Calculated properties

We ran transition-state theory on optB88-vdW//r2SCAN+rVV10 on the reaction Ru(acac)2(CO)2 → Ru(acac)2(CO)* + CO (Ru(acac)2(CO)2 = bis(acetylacetonato)dicarbonylruthenium) at a full inhibitor layer of (dimethylamino)trimethylsilane (bound by SiMe3(NMe2) + H* → SiC3H9* + C2H7N; 0.7 per nm²) on methylated amorphous SiO2 (a model of SiOCH), with 2.8 Si-CH3 and 1.4 OH per nm² (1.45 nm² cell, gas at 10 Pa) (remark: not checked against measurements; one patch of a glass that a learned potential made; the slab may have a lower form; with estimated vibrations) and found that its log10 of the surface reaction rate constant relative to the adsorbed state, k in s⁻¹, T = 250 °C is -8.5.